Calculated properties

When gas-phase CHFI fragmenting into CFI and atomic hydrogen is calculated with PBE0-D3(BJ)//ωB97X-D3(BJ) (remark: not checked against measurements), the ΔE_diss(0 K) is 3.47 eV.

We ran rev-vdW-DF2//r²SCAN+rVV10 on HNEt2 adsorbed on hydroxylated anatase TiO2(001), with 4.7 terminal OH per nm² (coverage 0.78 per nm², reacted: C4H12N (with H from the surface, unbound)) (remark: not checked against measurements; the real surface's reconstruction is left out; other products may be lower) and found that its adsorption energy of the reacted state relative to the gas-phase molecule (negative if exothermic) is -1.36 eV.

When SiF3I adsorbed on the Ni/Si-terminated NiSi(111) surface is calculated with detailed balance with unit sticking on optB88-vdW//rev-vdW-DF2 (remark: the same calculation in rev-vdW-DF2 missed its lab check on binding energies), the log10 of the desorption rate constant in s⁻¹ at 200 °C is 11.7, the log10 of the desorption rate constant in s⁻¹ at 300 °C is 12.4 and the log10 of the desorption rate constant in s⁻¹ at 400 °C is 12.8.

We ran HSE06 on an O vacancy in amorphous In-Zn oxide (In:Zn = 1:2) (mean over 5 sites with 1 In + 3 Zn around the O site, Fermi level at the conduction band minimum, against ½O2) (remark: a learned potential made the glass; not checked against measurements; some of its traps are shallow in r2SCAN, and may ionise in a larger cell) and found that its formation energy at charge 0 is 2.97 eV.